Simulation summary

At the r2SCAN level, CsGeTaS₅ in P1, triclinic shows an electronic permittivity of 5.83.

According to r2SCAN, Rb2NiP2 in Cmcm has an electronic permittivity of 6.86.

At the r2SCAN level, BiGeSbSe₄ in R3m, rhombohedral shows an electronic permittivity of 22.20.

At the r2SCAN level, Pb₂GeS₄ in P2₁/c, monoclinic shows an electronic permittivity of 7.54.

According to r2SCAN, Ba2GeBr6 in P31m has an electronic permittivity of 4.00.

At the r2SCAN level, Al₂Be₂S₅ in C2, monoclinic shows an electronic permittivity of 4.77, a lowest optical vibration at Γ of 157 cm⁻¹, a highest vibration at Γ, with the longitudinal shift of 628 cm⁻¹ and a mean frequency of the polar vibrations of 366 cm⁻¹.

At the r2SCAN level, Al₂ScN₃ in Cmc2₁, orthorhombic shows an electronic permittivity of 5.02, a lowest optical vibration of 217 cm⁻¹, a highest vibration at Γ, with the longitudinal shift of 867 cm⁻¹, a largest principal refractive index of 2.28 and a largest principal Born charge of Sc of 3.41 e.

According to PBEsol, MgLiF₃ in R3̄, rhombohedral has an electronic permittivity of 2.02, a lowest optical vibration at Γ of 150 cm⁻¹, a highest vibration at Γ, with the longitudinal shift of 628 cm⁻¹ and a polar coupling factor 1/ε∞ − 1/ε0 of 0.364.

According to r2SCAN, TlSCN in Pbcm has an electronic permittivity of 4.67.

At the r2SCAN level, Li4Tl2BeCl12 in P1 shows an electronic permittivity of 3.47.

At the r2SCAN level, AgBr in Cmcm shows an electronic permittivity of 5.66, a lowest optical vibration of 9 cm⁻¹, a highest vibration at Γ, with the longitudinal shift of 140 cm⁻¹ and a frequency of Ag in step with its own copies of 62 cm⁻¹. Experimentally, AgBr (Fm-3m) has an electronic permittivity of 4.5.

According to r2SCAN, Zr₆Li₁₀S₁₇ in C2/m, monoclinic has an electronic permittivity of 7.22, a lowest optical vibration at Γ of 36 cm⁻¹, a highest vibration at Γ, with the longitudinal shift of 433 cm⁻¹ and a mean frequency of the polar vibrations of 75 cm⁻¹.